First-principles data

compound	case	theory	result
third transition state (TS3) in the mechanism by which H3PO4 breaks the Hf–O bond of Hf(OH)3-OHf(OH)3 (a cluster representing HfO2) in water	4 further explicit waters, etchant at 1 mol/L, a path on which the metal first binds the new group; at this point: Hf-O breaks	ωB97M-V/SMD//B3LYP-D4	Hf-O Wiberg bond order (bond to the leaving group) 0.08; intrinsic atomic orbital charge on the central Hf 1.79 e; intrinsic atomic orbital charge on the leaving O -0.69 e
the first intermediate in the aqueous cleavage of the Hf-O bond of Hf(OH)3-OHf(OH)3 (a cluster model of HfO2) by HF	4 further explicit waters, etchant at 1 mol/L, a path on which the metal first binds the new group; at this point: with the bond whole and a new group other than water on the metal	ωB97M-V/SMD//B3LYP-D4	Hf-O Wiberg bond order (bond to the leaving group) 0.43; intrinsic atomic orbital charge on the central Hf 1.77 e; intrinsic atomic orbital charge on the leaving O -0.82 e; Hf-F Wiberg bond order (new bond) 0.63
the second transition state in the aqueous cleavage of the Hf-O bond of Hf(OH)F2-OHf(OH)3 (a cluster model of HfO2) by HF	3 further explicit waters, etchant at 1 mol/L, a path on which the metal first binds the new group; at this point: Hf-O breaks	ωB97M-V/SMD//B3LYP-D4	Hf-O Wiberg bond order (bond to the leaving group) 0.05; intrinsic atomic orbital charge on the central Hf 1.89 e; intrinsic atomic orbital charge on the leaving O -0.84 e